First-principles data

Compound; Space group; System; Theory; Result
TiPtZn; P-3m1; -; r²SCAN; "Ti-site V_zz 1.86 ×10²¹ V/m²; EFG asymmetry (Ti) 0.00; abs(C_Q) for Ti 11.1 MHz; Ti NQR frequency ν_NQR (highest line) 2.38 MHz"
PdPt4Sb2; P4/mmm; -; r²SCAN; "perceptual lightness L* 82; CIE a* -2; CIE 1976 b* coordinate 2; chroma in the CIE L*a*b* colour space 3"
Ti2RuRh9; P4/mmm; -; r²SCAN; "minimum Ti–Rh interatomic distance 2.66 Å; Rh–Rh nearest-neighbor distance 2.67 Å; minimum Ru–Rh interatomic distance 2.67 Å"
C11H9CeN2O7; P-1; -; r2SCAN+rVV10; "elastic stiffness C44 6.4 GPa; elastic stiffness C55 25.5 GPa; elastic stiffness C66 6.2 GPa; elastic stiffness C14 -2.8 GPa; elastic stiffness C15 -3.8 GPa; elastic stiffness C16 0.3 GPa"
RuTa; Pmma; Mössbauer signal from 99Ru nuclei; r²SCAN; average isomer shift relative to Ru metal -0.01 mm/s
Rh2Ti; Pnma; -; r²SCAN; "elastic stiffness C11 363 GPa; elastic stiffness C12 172 GPa; elastic stiffness C13 157 GPa; elastic stiffness C22 336 GPa; elastic stiffness C23 185 GPa; elastic stiffness C33 347 GPa"
CaGa2Ge; Pnma; -; r²SCAN; "Ca-site V_zz -0.76 ×10²¹ V/m²; EFG asymmetry (Ca) 0.74; abs(C_Q) for Ca 0.748 MHz; Ca NQR frequency ν_NQR (highest line) 0.151 MHz; Ge-site V_zz 4.85 ×10²¹ V/m²; EFG asymmetry (Ge) 0.58"
La2PdSn3; Cm; -; r²SCAN; "Sn 5s orbital occupancy per atom 1.4; barycentre of the filled part of the Sn 5s band referenced to the Fermi energy -7.41 eV; Sn 5p orbital occupancy per atom 2.6; barycentre of the filled part of the Sn 5p band referenced to the Fermi energy -2.50 eV"
C15H7FO2; P-1; -; r2SCAN+SOC; "magnitude of the valence-band spin splitting 0.00 meV; coefficient α of the SOC-induced valence-band spin splitting 0.00 eV Å; spin splitting Δ_CB 0.00 meV; conduction-band spin-splitting coefficient α 0.00 eV Å"
Tl2MgSnS4; I-42m; -; r2SCAN+rVV10; splitting of the top two valence bands 0.96 eV
B2PTa5; I4/mcm; -; r²SCAN; "ε_2 at 3 eV excluding the intraband (Drude) term 16; ε_2 at 5 eV excluding the intraband (Drude) term 11"
Ba8PdZn2; C2/m; -; r2SCAN+rVV10; "saturation magnetization 0.001 T; spin polarization at E_F -25 %"
Ca5InMg2; Pbam; -; r²SCAN; "Mg-site V_zz 0.30 ×10²¹ V/m²; EFG asymmetry (Mg) 0.24; abs(C_Q) for Mg 1.46 MHz; Mg NQR frequency ν_NQR (highest line) 0.434 MHz; In-site V_zz 6.80 ×10²¹ V/m²; EFG asymmetry (In) 0.11"
InMo4Se8; F-43m; -; r2SCAN shifted to the HSE06 gap; "coefficient of direct absorption for 589 nm light 9.6 per μm; ideal solar cell efficiency for a 0.5 μm thick absorber with direct absorption only 22.1 %"
Cs2Hg3F8; C2/m; -; r²SCAN; average volume per atom 22.1 Å^3/atom
Br2I4Rb2Zr; I4/mmm; -; r2SCAN+rVV10; band center ε_4p − E_VBM of occupied Br states -2.07 eV
Ca2Fe6P5; I4/mmm; -; r²SCAN; "Fe 3d orbital occupancy per atom 6.8; barycentre of the filled part of the Fe 3d band referenced to the Fermi energy -2.75 eV; P 3p orbital occupancy per atom 4.1; barycentre of the filled part of the P 3p band referenced to the Fermi energy -4.32 eV"
As3Cu2OU2; P4/nmm; -; r²SCAN; computed band gap E_g 0.00 eV
Br2ClMo; Pmmn; -; r2SCAN+U+rVV10; "minimum Mo–Cl interatomic distance 2.48 Å; minimum Mo–Br interatomic distance 2.61 Å"
Co2GaSc6; Immm; -; r²SCAN; magnetic moment 0.00 Bohr magnetons per atom
Fe2GaRu; P4/mmm; -; r²SCAN; "Fe 3d orbital occupancy per atom 6.6; barycentre of the filled part of the Fe 3d band referenced to the Fermi energy -2.90 eV; Ru 4d orbital occupancy per atom 7.5; barycentre of the filled part of the Ru 4d band referenced to the Fermi energy -2.60 eV; Ga 4s orbital occupancy per atom 1.2; barycentre of the filled part of the Ga 4s band referenced to the Fermi energy -7.63 eV"
Br7Cs3Sn2; I4/mmm; -; r2SCAN+rVV10; "E_above_hull 9 meV per atom; cohesive energy E_c 3.10 eV atom⁻¹; volumetric mass density 4.08 g/cm³; heat of formation with spin-orbit effects included -1.458 eV atom⁻¹"
Ni4RhTi; F-43m; -; r2SCAN+SOC; spin-only magnetisation 0.30 T
double perovskite Ba2MgO6W; Fm-3m; -; r²SCAN; "average net Bader charge per Ba atom 1.59 e; average net Bader charge per Mg atom 1.77 e; average net Bader charge per W atom 3.10 e; average net Bader charge per O atom -1.34 e"